Computed values

- antiperovskite tetramanganese nitride [Pm-3m], at a pressure of 12 GPa: HSE03 density of states within about 0.2 eV of the Fermi level 0.650 states/eV per atom, spin polarisation near the Fermi level -77.25 %, largest spin moment on one atom 4.112 μB [experimental value: Mn4N (perovskite type, Pm-3m) at ambient pressure: ordered moment = 0.9 μB (for Mn, Mn(f) site, antiparallel to Mn(e))]
- Zr2TiAu [P4/mmm], under biaxial strain of -1.6% in the (100) plane: r2SCAN volume 20 Å³ per atom
- Cu3In2FeS6 [C2]: HSE06 (remark: not the ground state; doubtful: it includes the strain energy of another functional's geometry) formation energy -0.6 eV per atom
- W2Ru [P4/mmm]: PBEsol volume 15 Å³ per atom